First-principles data

With r2SCAN on HSE06 geometries, we obtain for the Sc–F complex (Sc_Si–F_i) in 4H-carborundum (4H polytype, charge -1, spin 1/2, on the quasi-cubic site of Si, about C1 symmetry, nucleus: Si with 4 C at 1.81 to 1.88 Å, 1.81 Å from the atom with the most spin) (remark: this charge is never the stable one) a net spin on the atom (in its Voronoi cell) of 0.005 electrons.
Calculations on the W–H complex (W_Hf–H_i) in monoclinic hafnium(IV) oxide in P21/c, No. 14 (charge 0, spin 1/2, about C1 symmetry, nucleus: Hf with 7 O at 2.04 to 2.26 Å, 3.34 Å from the atom with the most spin) with DFT-HSE06 yield a net spin on the atom (in its Voronoi cell) of 0.005 electrons and a net d spin on the atom (in its PAW sphere) of 0.005 electrons.
Calculations on the Zn–Cr complex (Zn_Si–Cr_i) in diamond cubic elemental silicon in Fd-3m, No. 227 (charge -1, spin 5/2, about C3v symmetry, nucleus: Si with 4 Si at 2.36 to 2.41 Å and 1 Cr at 2.77 Å, 2.77 Å from the atom with the most spin, mean of 3 alike) with r2SCAN on HSE06 geometries yield a net spin on the atom (in its Voronoi cell) of 0.057 electrons.
With PBEsol on HSE06 geometries, we obtain for the La–Ta complex (La_Zr–Ta_Hf) in HfZrO4 (hafnium zirconate) in Pc, No. 7 (polar orthorhombic phase, Hf and Zr in alternate (001) planes, charge -1, spin 1/2, about C1 symmetry, nucleus: Zr with 7 O at 2.04 to 2.26 Å, 3.45 Å from the atom with the most spin) a net spin on the atom (in its Voronoi cell) of 0.026 electrons.